First-principles data

We ran r2SCAN meta-GGA on monoclinic In6IrRh5 (#10) and found that its unscreened Drude ħω_p is 4.99 eV, its minimum Drude plasma frequency over polarization directions is 4.24 eV, its lowest-energy plasmon is 11.93 eV, its solar-weighted absorptance of an optically thick sample is 45 %, its T_lum (film thickness 10 nm) is 31 % and its bandwidth of hyperbolic dispersion is 0.00 eV.
We ran r2SCAN meta-GGA on hexagonal Mg6ScY2 (#191) and found that its dNN(Mg–Mg) is 2.93 Å, its dNN(Sc–Sc) is 3.28 Å and its dNN(Y–Y) is 3.28 Å.
We ran r2SCAN meta-GGA on Ir-193 Moessbauer spectrometry of tetragonal InIrPtZr (#119) and found that its Ir Mössbauer isomer shift with respect to iridium metal is -0.31 mm/s.
We ran r²SCAN+rVV10 on rhombohedral Cl3IrTe6 (#167) and found that its electric field gradient Vzz at Te is 57.9 ×10²¹ V/m², its η of the EFG at Te is 0.57, its electric field gradient Vzz at Cl is -9.15 ×10²¹ V/m², its η of the EFG at Cl is 0.09, its magnitude of the Cl quadrupole coupling constant is 18.1 MHz and its highest nuclear quadrupole resonance frequency of chlorine is 9.05 MHz.